r2SCAN+rVV10 gives ordered Sn0.1Ge0.9 (I-4, no. 82) a heat of formation of 0.02 eV/atom.
r²SCAN predicts that Zr4Ni2N (Fd-3m) has a heat of formation of -0.84 eV/atom.
r2SCAN+D4 gives GeSeS (P2_1/c, no. 14) a heat of formation of -0.35 eV/atom.
r²SCAN gives Na2PtAu3 (R-3m, no. 166) a heat of formation of -0.39 eV/atom.